First-principles data

4H-silicon carbide, silicon vacancy complexed with an interstitial hydrogen atom, polytype: 4H, defect charge: 0, total spin: 3/2, Si site: hexagonal, approx. defect point group: C3v; DD-PBE0 on HSE06 geometries (remark: a state with opposed spins is lower; not HSE06's ground state); total spin population on the C atoms: 2.74 electrons; total spin population on the H atoms: 0.10 electrons; total spin population on the Si atoms: 0.17 electrons